Crystal & Symmetry & Functional & Compression modulus [GPa] \\
\hline
hexagonal Ag3 Ba6 Te14 Tl1 & P6$_{3}$/mcm & r2SCAN+rVV10 & 37 \\
cubic Bi1 Cs3 Se3 & P2$_{1}$3 & r2SCAN+rVV10 & 12 \\
rhombohedral Ge1 Li5 Sn1 & R3m & GGA-PBEsol & 34 \\
monoclinic Ag1 Cu3 Na2 O6 & C2/m & r2SCAN+U & 67 \\
tetragonal As3 Hf2 & P4/nmm & r²SCAN & 90 \\
tetragonal Ca2 Fe1 Mo3 O12 & I4$_{1}$/a & r²SCAN & 93 \\
rutile IrO$_{2}$ & - & r²SCAN & 299 \\
hexagonal B2 Hf2 N1 & P$\bar{6}$m2 & r²SCAN & 264 \\